Computed values

Task: estimate the HSE06 result for a BBaO5P(11-20) slab [P3221, trigonal] (top layer 2 O, then 2 O, Ba2P2, 2 O, B, O, 2 O and 2 O, from the bulk band edges).
Answer: CBM depth below vacuum 0.47 eV

Q: What does r2SCAN give for a BiO9Ta3(10-2) slab [P21/m, monoclinic] (top layer 2 O, then 2 O and O)?
A: The E − E_VBM of occupied surface states is 0.48 eV and the mean in-plane tensile surface stress is 0.7 N/m.

Q: What does r²SCAN with HSE06 band edges give for a Sr monovacancy in AlNbO8Sr4 [P21/c, monoclinic] (Wyckoff 4e, x = 0.36, y = 0.72, z = 0.79) (remark: further charges may be stable)?
A: The spectral width of the emission at room temperature (e⁻ capture, initial q = -1) is 0.67 eV.

Q: What does r2SCAN give for a monoclinic Gd2MoO6(110) slab (top layer O, then O, O, Mo, 2 O, Gd and O, from the bulk band edges)?
A: The ionisation energy is 7.87 eV.

Task: estimate the r2SCAN result for a CoCrPt2(100) slab [P4/mmm, tetragonal] (top layer CoPt, then CrPt).
Answer: electron work function 4.80 eV

Task: estimate the r²SCAN with HSE06 band edges result for an O monovacancy in AlO6Y3 [Cmc21, orthorhombic] (8b lattice site, (x, y, z) = (0.16, 0.02, 0.27), growth limit where this defect forms most easily).
Answer: defect formation energy ΔHD,q (q = -4, EF = EV) 25.49 eV

Q: What does r²SCAN+U give for MgNi2O5 [Cmcm, orthorhombic]?
A: The computed bandgap energy is 0.00 eV.

Q: What does r²SCAN with HSE06 band edges give for Hf on Sc's site in Sc2Se3 [Fddd] (site 16g at 0.12 0.12 0.04, in the growth that favours it most) (remark: further charges may be stable)?
A: The defect formation energy ΔHD,q (q = +1, EF = EV) is -1.36 eV and the defect formation energy ΔHD,q (q = 0, EF = EV) is 0.09 eV.